| crystal | space group | case | functional | remark | result |
|---|---|---|---|---|---|
| non-crystalline Ga₂O₃ | - | O atom (bonded to 3 Ga at 1.85 to 2.25 Å), pristine structure from quench run 1 | r2SCAN | such values missed their lab check; a learned potential made the glass | electric quadrupole coupling constant C_Q of the O-17 nucleus 5.01 MHz; asymmetry parameter of the nuclear quadrupole interaction 0.41 |
| free-standing fluorite (Fm-3m) CeO₂(111) slab with 5 cation layers | - | with 5 adsorbed H₂O per face in a 51 Å² surface unit cell | one-shot HSE06 on r2SCAN+rVV10 orbitals and geometries | not checked against measurements; some molecules are loosely bound and turn easily; sensitive to the arrangement of H; the k-mesh can miss a band edge | two-surface average ionization energy (IE) 6.79 eV |
| the gas-phase dissociative electron attachment e⁻ + SnF(OH)3 → Sn(OH)3 + F⁻ | - | - | B2GP-PLYP-D3(BJ)//ωB97X-D3(BJ) | not checked against measurements | thermodynamic threshold (T = 0 K) 1.41 eV |
| elemental silicon (Si) | - | C–N defect pair (C_Si–N_Si), charge -1, C3v symmetry, local vibrational mode: the 2nd highest of 2, 2-fold degenerate | HSE06 at r2SCAN's lattice | - | harmonic wavenumber for a supercell of 64 lattice sites with single-k-point sampling 691 1/cm |
| SiH₃Cl* dissociation to SiH₂Cl* + H* at the (111) surface of copper | - | - | harmonic transition-state theory on rev-vdW-DF2 | this method missed its lab check on barriers | log10 kf(200 °C) in s⁻¹ 13.0; log10 kf(300 °C) in s⁻¹ 13.1; log10 kf(400 °C) in s⁻¹ 13.1; log10(k_rev/s⁻¹) at 300 °C, per site at unit coverages 9.2; log10 of the reactive uptake coefficient per gas-surface collision at T = 300 °C -0.2 |
| vacuum-separated Hf₀.₅Zr₀.₅O₂ (100) slab containing 6 cation layers and constructed from the monoclinic structure (space group P21/c) | - | plane-by-plane Hf/Zr ordering, uncovered surfaces | r2SCAN+rVV10 | not checked against measurements | surface energy per unit area (mean of both faces) 2.1 J m⁻²; E − E(bulk monoclinic P21/c) 589.2 meV per cation; absolute difference in E_vac between the top and bottom surfaces 0.00 eV |
| O vacancy near the interface of a Hf₀.₅Zr₀.₅O₂ and SiO₂ bilayer on Si(001), Hf₀.₅Zr₀.₅O₂ outermost | - | 0.1 Å into the amorphous Hf0.5Zr0.5O2 from interface 3, the second interface of SiO2 with Hf0.5Zr0.5O2, at a site bonded to 1 Si + 1 Zr | HSE06 | one site in one model; shallow levels aren't counted | single stable charge state over the full range of EF in the Si gap 0.00 e |
| Bi₃Se₄ | R3̄m | after r2SCAN structural relaxation | HSE06 + Boltzmann transport with a constant relaxation time | the same calculation in r2SCAN missed its lab check on Hall coefficients for a constant mean free path; without dispersion, so weakly bound layers or chains may lie too far apart; so anisotropic that a polycrystal's value can lie far from the mean | ordinary Hall coefficient R0 at 295 K in a weak field parallel to a (negative for electron-like carriers) -18.6 ×10⁻¹⁰ m³/C; low-field ordinary Hall coeff. (295 K, B ∥ c, n-type negative) 9.95 ×10⁻¹⁰ m³/C; ordinary ⟨RH⟩ (295 K, B → 0, orientation average) -9.08 ×10⁻¹⁰ m³/C |
| hydroxylated (101) face of α-cristobalite SiO₂ with 4.9 OH nm⁻² present as single silanols | - | gain peak (mostly the rock of CH3 bonded to N) in the infrared difference spectrum (after less before, reacting groups only, field normal to the surface, 20 cm-1 line width) of the step O-H* + SiMe2(NMe2)2 → O-SiMe2(NMe2)* + HNMe2, 1.6 nm² per periodic cell | r2SCAN+rVV10 | such values missed their lab check in r2SCAN+rVV10; the product may have lower forms | harmonic wavenumber 1181 1/cm |
| a-Al₂O₃ functionalized with OH at 7.2 groups/nm² | - | surface Al atom (bonded to 5 O, and to N of the adsorbate; 1.8 Å below the adsorbate-free surface's top heavy atom) beside intact adsorbed HNEt2, adsorption density 0.90 nm⁻² | r2SCAN ΔSCF on r2SCAN+rVV10 geometries | one small patch, and a learned potential made the glass; the surface is metastable, as it has a lower form; its calibration, in a metal, may not carry over | binding energy Eb of the aluminum 2p3/2 level with respect to the vacuum level of the surface without adsorbates (calibrated to one measured line) 79.78 eV |
| H⁺ release on reaction of aqueous [Ge(OH)₅]⁻ with H₂O to form [Ge(OH)₆]²⁻ | - | - | LC-ωPBE-D3(BJ)/SMD//B3LYP-D4 with no outer waters and a literature proton hydration energy | the same calculation in ωB97M-V/SMD missed its lab check; the method's mean absolute error on like measurements is 4.1 log units | pKa (25 °C) 23.0 |
| rutile TiO2 | P42/mnm | Al on Ti's site | DD-RSH-CAM | this method missed its lab check on levels | full width at half maximum of the emission band at room temperature for electron capture at charge 0 0.80 eV |
| F solute at the Σ7(321)[1̄11] STGB of fcc Rh | - | solute swapped for a Rh atom 0.8 Å from the plane of the boundary, one per 0.81 nm² of boundary area | r2SCAN | this method missed its lab check | ΔE_seg (bulk Rh substitutional reference, negative = exothermic segregation) -1.18 eV |
| monoclinic ZrO2 | P21/c | Te on O's site, on the O site with 4 Zr neighbours at a mean 2.21 Å, net spin 0 μB at charge +6 and 1 μB at charge +5 | HSE06 | it has rearranged away from the named sites; one charge is never the lowest (negative U); an unsure charge correction; one vibration describes it poorly; the host also self-traps holes; such barriers missed their lab check, and real ones can be far lower | height of the crossing point above the initial-state minimum in the configuration coordinate diagram, hole capture at q = +5 0.02 eV; Marcus activation energy for hole capture by the defect in charge state +5 0.02 eV |
| gas-phase reaction AlH2(OtBu) → AlH(OtBu) + H | - | - | CCSD(T)//PBE0-D3(BJ) | not checked against measurements | bond dissociation enthalpy, ΔH_298 354.8 kJ mol⁻¹ |
| TiN(111) with a mixed O/OH termination (O:OH = 2:1) filling all sites of the next N layer | - | Hf atom (bonded to 4 O, and to O of the surface) of intact adsorbed Hf(OMe)4, adsorption density 1.08 nm⁻² | r2SCAN+rVV10 | an idealized termination | shortest Hf–O bond length 1.93 Å; longest Hf–O bond length 2.01 Å; Hf–O(surf) bond length 2.16 Å; height above the topmost non-hydrogen atom of the adsorbate-free surface 2.2 Å |